We ran PBEsol on HSE06 geometries on Si on Hf's site next to Ti on Hf's site in monoclinic HfO2 (P21/c) (charge +1, spin 1/2, about C1 symmetry) (remark: a lower, rearranged state exists) and found that its N↑ − N↓ summed over all Hf atoms is -0.01 electrons, its N↑ − N↓ summed over all O atoms is 1.01 electrons, its N↑ − N↓ summed over all Si atoms is -0.01 electrons and its N↑ − N↓ summed over all Ti atoms is 0.00 electrons.